DFT results

Si, nitrogen–carbon defect pair (Nᵢ–Cᵢ), charge 0, spin 1/2, about Cs symmetry, nucleus: Si with 4 Si at 2.32 to 2.36 Å, 3.36 Å from the atom with the most spin, mean of 2 alike; PBEsol on HSE06 geometries (remark: the isotropic part lacks core polarization); isotropic part of the ²⁹Si hyperfine tensor -49.4 MHz; b(²⁹Si) (A∥ = a + 2b) -3.66 MHz
3C-SiC (F-43m), vacancy of Si next to interstitial H, 3C polytype, charge -1, spin 1, about C3v symmetry, nucleus: Si with 4 C at 1.83 to 1.91 Å, 1.83 Å from the atom with the most spin, mean of 3 alike; DD-PBE0 on HSE06 geometries (remark: the isotropic part lacks core polarization); isotropic part of the ²⁹Si hyperfine tensor 11.7 MHz; b(²⁹Si) (A∥ = a + 2b) 0.07 MHz